Within r2SCAN+U, NpU2O6 (P-3m1) is found to have a me* (DOS) of 4.5 m_e, a CB effective density of states at 300 K of 2.4e+20 cm^-3, an E(next same-spin CB) − E(lowest CB) of 0.08 eV, an energy offset to the CBM of the other spin channel of 0.91 eV, a hole effective mass of 5.2 m_e and a hole DOS effective mass of 3.2 m_e. Within r2SCAN+rVV10, C20H18N2O8 (P-1) is found to have a me* (DOS) of 3.9 m_e, a CB effective density of states at 300 K of 1.9e+20 cm^-3, an E_CB2 − E_CB1 of 0.62 eV, a hole effective mass of 15 m_e, a hole DOS effective mass of 14 m_e and an effective valence band density of states (300 K) of 1.3e+21 cm^-3. C10H7ClN4O7 (P-1) was studied in r2SCAN+rVV10, where its me* (DOS) equals 13 m_e, its CB effective density of states at 300 K equals 1.1e+21 cm^-3, its E_CB2 − E_CB1 equals 0.08 eV, its hole effective mass equals 18 m_e, its hole DOS effective mass equals 9.4 m_e and its effective valence band density of states (300 K) equals 7.2e+20 cm^-3. ScYBa3S6 (R-3c) was studied in r2SCAN+rVV10, where its me* (DOS) equals 5.2 m_e, its CB effective density of states at 300 K equals 3e+20 cm^-3, its E_CB2 − E_CB1 equals 0.27 eV, its hole effective mass equals 2.7 m_e, its hole DOS effective mass equals 4.7 m_e and its effective valence band density of states (300 K) equals 2.6e+20 cm^-3. Within r2SCAN+rVV10, Ba4SeS3 (P2/m) is found to have a me* (DOS) of 1.1 m_e, a CB effective density of states at 300 K of 2.8e+19 cm^-3, an E_CB2 − E_CB1 of 0.01 eV, a hole effective mass of 0.57 m_e, a hole DOS effective mass of 0.82 m_e and an effective valence band density of states (300 K) of 1.9e+19 cm^-3. NbO2F (P212121) was studied in r²SCAN, where its me* (DOS) equals 2.7 m_e, its CB effective density of states at 300 K equals 1.1e+20 cm^-3, its E_CB2 − E_CB1 equals 0.00 eV, its hole effective mass equals 6.2 m_e, its hole DOS effective mass equals 9.8 m_e and its effective valence band density of states (300 K) equals 7.7e+20 cm^-3. Within r2SCAN+rVV10, PaLi2Te3 (C2/m) is found to have a me* (DOS) of 4.2 m_e, a CB effective density of states at 300 K of 2.2e+20 cm^-3, an E(next same-spin CB) − E(lowest CB) of 0.00 eV, a hole DOS effective mass of 31 m_e, an effective valence band density of states (300 K) of 4.4e+21 cm^-3 and a splitting between the top valence band and the next same-spin band of 0.00 eV. ScCa2LiTe4 (P2/m) was studied in r2SCAN+rVV10, where its me* (DOS) equals 0.84 m_e, its CB effective density of states at 300 K equals 1.9e+19 cm^-3, its E_CB2 − E_CB1 equals 0.97 eV, its hole effective mass equals 0.53 m_e, its hole DOS effective mass equals 0.69 m_e and its effective valence band density of states (300 K) equals 1.4e+19 cm^-3. Cu2MgV2O8 (C2/m) was studied in r²SCAN, where its me* (DOS) equals 12 m_e, its CB effective density of states at 300 K equals 1.1e+21 cm^-3, its E(next same-spin CB) − E(lowest CB) equals 0.01 eV, its hole effective mass equals 4.3 m_e, its hole DOS effective mass equals 3.6 m_e and its effective valence band density of states (300 K) equals 1.7e+20 cm^-3. IrFe3Sr4O12 (P4/m) was studied in r2SCAN+U, where its me* (DOS) equals 0.93 m_e, its CB effective density of states at 300 K equals 2.3e+19 cm^-3, its E(next same-spin CB) − E(lowest CB) equals 1.68 eV, its energy offset to the CBM of the other spin channel equals 0.14 eV, its hole effective mass equals 0.82 m_e and its hole DOS effective mass equals 1.1 m_e. YAg2Cl5 (C2/c) was studied in r2SCAN+rVV10, where its me* (DOS) equals 0.44 m_e, its CB effective density of states at 300 K equals 7.2e+18 cm^-3, its E_CB2 − E_CB1 equals 0.45 eV, its hole effective mass equals 3.4 m_e, its hole DOS effective mass equals 3.2 m_e and its effective valence band density of states (300 K) equals 1.5e+20 cm^-3. CaAl2Se4 (Cccm) was studied in r2SCAN+rVV10, where its me* (DOS) equals 1.1 m_e, its CB effective density of states at 300 K equals 2.8e+19 cm^-3, its E_CB2 − E_CB1 equals 0.05 eV, its hole effective mass equals 0.72 m_e, its hole DOS effective mass equals 1.6 m_e and its effective valence band density of states (300 K) equals 5e+19 cm^-3.